Computed values

compound; symmetry; theory; Drude plasma frequency [eV]; vF,rms [×10⁵ m/s]; ρ0 × λ [×10⁻¹⁶ Ω m²]; smallest intraband plasma frequency [eV]; maximum plasma frequency [eV]; resistivity–mean free path product along the best axis [×10⁻¹⁶ Ω m²]
ZrTa₂Ru; No. 71; DFT (r2SCAN); 5.39; 6.48; 11.3; 3.95; 6.09; 9.09
Pd₉SnBi₂; No. 123; DFT (r2SCAN); 3.59; 3.86; 16.4; 3.08; 3.83; 14.1
Ta4FeNi; I422; DFT (r2SCAN); 3.24; 2.77; 13.9; 3.19; 3.36; 12.4
Sc₅Ga₃Al; No. 193; DFT (r2SCAN); 1.98; 2.31; 31.9; 1.71; 2.43; 21.5